With GGA-PBE, we obtain for WTi2VSi4 in Pmm2, no. 25 (-1.5% biaxial strain parallel to (001)) a longest distance from Si to its first shell of neighbours of 3.077 Å and a strain normal to the (001) plane of 1.888 %. Calculations on LiSbHf2O6 in I-42m (at 4 GPa) with HSE06@PBE yield a calculated band gap of 2.73 eV. Calculations on Eu8CoGa3 in P6_3mc, no. 186 with PBE+U yield a formation energy of -0.15 eV/atom. Calculations on LiFeWO4 in P4_322, no. 95 with r²SCAN yield a calculated gap between filled and empty bands at the mesh's k-points, which can be wider than the band gap (0 if under 0.1 eV) of 0.00 eV. Calculations on ordered In0.5Ga0.5P0.5As0.5 in R3m, no. 160 with PBE+D3(BJ) yield a bulk modulus of 66 GPa. With RPBE, we obtain for LaFeAl2O6 in Fm-3m, no. 225 (remark: not the ground state) a formation energy of -2.15 eV/atom. Calculations on GaAlNP in Pmm2, no. 25 (+2% biaxial strain parallel to (001)) with GGA-PBEsol (remark: doubtful) yield a density of states within about 0.2 eV of the Fermi level of 0.024 states/eV per atom. Calculations on ordered TlCl0.75Br0.25 in Pmmm, no. 47 with HSE06@PBE yield a calculated smallest direct gap of 2.066 eV. With r²SCAN, we obtain for MgPbAl4O8 in F-43m, no. 216 a shear modulus (Hill average) of 46.75 GPa, a Young's modulus (Hill average) of 129.3 GPa, an elastic constant C11 of 239.6 GPa, an elastic constant C12 of 156.0 GPa and an elastic constant C44 of 50.38 GPa. With PET-OMat-S (machine-learned potential), we obtain for PtCoNi2Si4 in Pm, no. 6 a shear modulus (Hill average) of 76.92 GPa and a Young's modulus (Hill average) of 201.3 GPa. With r²SCAN, we obtain for Sr3HfTi2O9 in P4/mmm, no. 123 (P = 4 GPa) (remark: doubtful) a hole mass (harmonic mean over directions) of 1.270 m_e. Calculations on YGaAl2O6 in R32, no. 155 with GGA-PBEsol yield a calculated band gap of 2.67 eV.